compound & symmetry & system & theory & remark & substitution energy E_sub [eV] \\
\hline
2H-NbSe2 & - & N(Se) defect, 1 in 16 & DFT-LDA & doubtful: it includes the strain energy of another functional's geometry & 0.1 \\
tetragonal Sn4BiTe5 & I4/m, No. 87 & I(Te) defect (next to 1 Bi and 5 Sn), 1 in 15 & PET-OMAD-S (machine-learned potential) & - & 0.2 \\
triclinic La6Sb2AsTe3 & P-1, No. 2 & Ba(La) defect (next to 2 As, 1 Sb and 3 Te), 1 in 18 & DFT (PBEsol) & - & 0.2 \\
tetragonal Ti2FeRh5B2 & P4/mbm, No. 127 & Pd(Rh) defect (14-fold site), 1 in 20 & PET-OMat-S (machine-learned potential) & - & 0.6 \\
tetragonal ordered Ge0.625Si0.375 & P-4m2, No. 115 & In(Ge) defect (site 3 of 3), 1 in 20 & DFT (PBEsol) & - & 0.7 \\
monoclinic Y2TaNbO8 & Cm, No. 8 & Mo(Ta) defect, 1 in 4 & HSE06 hybrid DFT & - & 4.1 \\
zircon-type YVO4 & - & K(Y) defect, 1 in 6 & HSE06 hybrid DFT & doubtful: it includes the strain energy of another functional's geometry & 12.5 \\
cubic MgHfNiCu & F-43m, No. 216 & Mn(Cu) defect, 1 in 8 & MACE-MPA-0 (machine-learned potential) & - & 0.5 \\
tetragonal CoPdSi & P4/nmm, No. 129 & Ge(Si) defect, 1 in 8 & HSE06 hybrid DFT & doubtful: it includes the strain energy of another functional's geometry & 0.8 \\
SrSi2-type BaSi2 & - & In(Si) defect, 1 in 16 & MACE-MPA-0+D3(BJ) (machine-learned potential) & - & 0.3 \\
α2-Ti3Al & - & Sr(Ti) defect, 1 in 18 & MS-B86bl & doubtful: it includes the strain energy of another functional's geometry & 3.7 \\
KLi6BiO6 & R-3m & Si substituting for Bi, 1 in 4 & HSE06 hybrid DFT & doubtful: it includes the strain energy of another functional's geometry & -2.3 \\
tetragonal Ba2Al7Ge & P-4m2, No. 115 & Pb(Al) defect (site 3 of 5), 1 in 28 & r2SCAN+rVV10+SOC & - & 0.1 \\
beta-MoGe2 & I4/mmm, No. 139 & Sc(Ge) defect, 1 in 18 & rev-vdW-DF2 & doubtful: it includes the strain energy of another functional's geometry & -0.6 \\
L12 PtCu3 & - & W(Pt) defect, 1 in 8 & SCAN+rVV10 & doubtful: it includes the strain energy of another functional's geometry & 2.8 \\
rhombohedral AgSn2Sb & R-3m, No. 166 & Ge(Sn) defect, 1 in 14 & DFT (PBEsol) & doubtful & 0.2 \\
tetragonal ScRhIn5 & P4/mmm, No. 123 & Y(Sc) defect, 1 in 4 & PET-OMAD-S (machine-learned potential) & - & -0.5 \\
Heusler VNi2Al & - & Cu(Ni) defect, 1 in 16 & HSE06 hybrid DFT & - & 0.6 \\
orthorhombic Y2CuO4 & Cmce, No. 64 & Lu(Y) defect, 1 in 8 & DFT (PBEsol) & - & 0.2 \\
tetragonal Hf2CrSi2 & P4/mbm, No. 127 & Cu(Cr) defect, 1 in 6 & r2SCAN+rVV10 & doubtful: it includes the strain energy of another functional's geometry & -0.1 \\
cubic Ti4Cu2O & Fd-3m, No. 227 & Li(Cu) defect, 1 in 8 & r2SCAN meta-GGA & - & 1.2 \\
SrCu3Si2 & P63/mmc & Al substituting for Si, 1 in 12 & r2SCAN meta-GGA & - & 0.0 \\
tetragonal Ti5Ru4Ga & P4/mmm, No. 123 & Sn(Ga) defect, 1 in 4 & r2SCAN meta-GGA & - & 1.3 \\
CaGeO3 perovskite & Pnma, No. 62 & Sn(Ca) defect, 1 in 8 & DFT (PBEsol) & - & 5.3 \\